First-principles data

Calculations on orthorhombic Pt2Ge (#62) with DFT-r2SCAN yield an ωp of 4.52 eV, an rms Fermi velocity ⟨v_F²⟩^(1/2) of 7.53 ×10⁵ m/s, a ρλ of 18.9 ×10⁻¹⁶ Ω m², a smallest principal plasma frequency of 4.24 eV, a largest intraband plasma frequency of 5.00 eV and a ρ × λ (best axis) of 15.8 ×10⁻¹⁶ Ω m².
With DFT-r2SCAN, we obtain for tetragonal ScZrAsP (#123) an ωp of 5.12 eV, an rms Fermi velocity ⟨v_F²⟩^(1/2) of 7.54 ×10⁵ m/s, a ρλ of 14.6 ×10⁻¹⁶ Ω m², a smallest principal plasma frequency of 5.04 eV, a largest intraband plasma frequency of 5.26 eV and a ρ × λ (best axis) of 13.7 ×10⁻¹⁶ Ω m².
With DFT-r2SCAN, we obtain for orthorhombic Hf3NiRu2GaAl2 (#38) a mean atomic volume of 16.2 A^3/atom.
With r²SCAN+rVV10, we obtain for Ba2MnInSe5 (Cmc21) an electric field gradient Vzz at Mn of 1.43 ×10²¹ V/m², an asymmetry parameter η of the Mn EFG tensor of 0.63, an unsigned quadrupole coupling constant (QCC) of Mn of 11.4 MHz, a highest NQR transition frequency for Mn of 3.22 MHz, an electric field gradient Vzz at In of 4.30 ×10²¹ V/m² and an asymmetry parameter η of the In EFG tensor of 0.63.
Calculations on CuAg2Au9 (P4/mmm) with DFT-r2SCAN yield an intensity reflection coefficient at 450 nm of 43 %, an intensity reflection coefficient at 550 nm of 60 %, an intensity reflection coefficient at 633 nm of 88 % and an intensity reflection coefficient at 650 nm of 90 %.
Calculations on SrRh2Ga2 (P4/nmm) with DFT-r2SCAN yield a mean atomic volume of 19.0 A^3/atom.
Calculations on rhombohedral Cs2RhU3O12 (#166) with DFT-r2SCAN yield a magnetic moment per atom of 0.00 Bohr magnetons per atom.
Calculations on triclinic AsSO5 (#2) with DFT-r2SCAN yield a me* (DOS) of 1.2 m₀, an effective density of states in the conduction band at room temperature of 3.3e+19 per cm³, an energy distance from the lowest conduction band to the next of 1.75 eV, a mh* of 1.6 m₀, a m*_DOS,h of 2.4 m₀ and a Nv at room temperature of 9.5e+19 per cm³.
Calculations on tetragonal Sr2Zn5Ga3 (#115) with DFT-r2SCAN yield an imaginary part of the dielectric constant due to interband transitions at 3 eV of 12 and an imaginary part of the dielectric constant due to interband transitions at 5 eV of 5.0.
Calculations on MgNb5Ru6 (Immm) with DFT-r2SCAN yield an absorption cross section per particle volume (C_abs/V) for a small sphere immersed in water, 400 to 700 nm of 7.6 μm²/μm³ and an absorption cross section per particle volume (C_abs/V) for a small sphere immersed in water, 700 to 1350 nm of 3.6 μm²/μm³.
Calculations on orthorhombic Ba7Al4Si9 (#42) with DFT-r2SCAN yield a Bader partial charge averaged over Ba sites of 1.20 e, a Bader partial charge averaged over Al sites of 1.33 e and a Bader partial charge averaged over Si sites of -1.53 e.
Calculations on rhombohedral RuIrF6 (#148) with r²SCAN+SOC yield a spin magnetization of 0.12 T.